Relaxed structures from a DFT study of the reaction ScCp3* → Sc(cyclo[CCHCHCHCH])Cp2* + H* on Al/Sc-terminated Al3Sc(111) precovered with 6.9 H per nm²

They can include metastable forms and reference structures, such as a clean host or a free molecule. Learned potentials proposed many of the starting structures, and made any amorphous part.

A slab (Al84H14Sc28), relaxed in rev-vdW-DF2 with the first 56 atoms held:
126
Lattice="15.3199 0 0 -7.66 13.2674 0 0 0 27.5" pbc="T T F"
Sc 0 0 6
Al 7.66 0 6
Al 2.736 0.948 6
Al 10.396 0.948 6
Sc 5.471 1.895 6
Al 13.131 1.895 6
Al 0.547 2.843 6
Al 8.207 2.843 6
Al 3.283 3.791 6
Sc 10.943 3.791 6
Al -1.641 4.738 6
Al 6.019 4.738 6
Sc 1.094 5.686 6
Al 8.754 5.686 6
Al -3.83 6.634 6
Al 3.83 6.634 6
Al -1.094 7.581 6
Sc 6.566 7.581 6
Al 1.641 8.529 6
Al 9.301 8.529 6
Sc -3.283 9.477 6
Al 4.377 9.477 6
Al -0.547 10.424 6
Al 7.113 10.424 6
Al -5.471 11.372 6
Sc 2.189 11.372 6
Al -2.736 12.32 6
Al 4.924 12.32 6
Al 6.019 0.316 8.364
Al 13.678 0.316 8.364
Al 1.094 1.264 8.364
Sc 8.754 1.264 8.364
Al 3.83 2.211 8.364
Al 11.49 2.211 8.364
Sc -1.094 3.159 8.364
Al 6.566 3.159 8.364
Al 1.641 4.107 8.364
Al 9.301 4.107 8.364
Sc 4.377 5.054 8.364
Al 12.037 5.054 8.364
Al -0.547 6.002 8.364
Al 7.113 6.002 8.364
Al 2.189 6.95 8.364
Sc 9.848 6.95 8.364
Al -2.736 7.897 8.364
Al 4.924 7.897 8.364
Sc 0 8.845 8.364
Al 7.66 8.845 8.364
Al -4.924 9.793 8.364
Al 2.736 9.793 8.364
Al -2.189 10.74 8.364
Sc 5.471 10.74 8.364
Al 0.547 11.688 8.364
Al 8.207 11.688 8.364
Sc -4.377 12.636 8.364
Al 3.283 12.636 8.364
Sc 12.038 0.62 10.721
Al 7.093 1.582 10.739
Sc 2.188 2.527 10.733
Al 9.862 2.533 10.739
Al 4.926 3.482 10.737
Sc 7.666 4.422 10.728
Sc -2.184 6.303 10.719
Al 5.487 6.342 10.733
Al 8.214 7.272 10.73
Al -4.36 8.231 10.738
Sc 3.276 8.215 10.712
Al -1.659 9.164 10.739
Al 1.11 10.125 10.744
Sc 8.758 10.113 10.734
Sc -1.096 12.001 10.717
Al 6.56 11.993 10.726
Al -6.018 12.956 10.728
Al 4.365 0.647 10.765
Al -0.567 1.594 10.758
Al 12.585 3.454 10.761
Al 0.014 4.409 10.768
Al 2.735 5.384 10.771
Al 10.416 5.382 10.768
Al 0.529 7.256 10.776
Al 6.034 9.171 10.768
Al 3.851 11.048 10.812
Al -3.842 11.103 10.806
Al 1.633 12.973 10.818
Sc 5.461 1.965 13.127
Sc 10.936 3.8 13.128
Al 3.318 3.869 13.134
Al -1.617 4.62 13.145
Al 5.978 4.792 13.128
Sc 1.086 5.677 13.143
Al 8.813 5.708 13.103
Sc 6.637 7.577 13.119
Al 1.582 8.521 13.122
Al 9.371 8.457 13.143
Sc -3.288 9.513 13.124
Al -0.551 10.357 13.139
Sc 2.17 11.347 13.15
Sc 7.66 13.25 13.056
Al 7.613 0.019 13.181
Al 2.714 0.911 13.231
Al 10.38 0.968 13.21
Al 0.514 2.773 13.204
Al 8.234 2.764 13.156
Al -3.799 6.671 13.179
Al 3.881 6.669 13.17
Al -1.138 7.587 13.183
Al 4.425 9.445 13.174
Al 7.096 10.459 13.233
Al -5.494 11.43 13.199
Al 4.974 12.286 13.216
Al -2.742 12.396 13.177
Al 13.125 1.846 13.266
H 3.706 2.339 14.14
H 6.657 3.327 14.132
H 1.747 4.003 14.142
H 9.159 4.165 14.131
H 12.159 5.121 14.13
H -0.699 5.948 14.145
H 7.219 5.87 14.127
H 2.229 7.08 14.144
H 7.845 8.895 14.141
H 2.737 9.633 14.142
H -5.053 9.826 14.13
H -2.099 10.856 14.132
H 0.39 11.647 14.154
H 3.358 12.693 14.151
